[BEEF-vdW against the same structure] fcc PdH, compare: structure: BEEF-vdW energy difference, this structure minus the lower one in its trial report = 40 meV per atom
[BEEF-vdW against the same structure] YAlSi (P-6m2), compare: structure: BEEF-vdW energy difference, this structure minus the lower one in its trial report = 28 meV per atom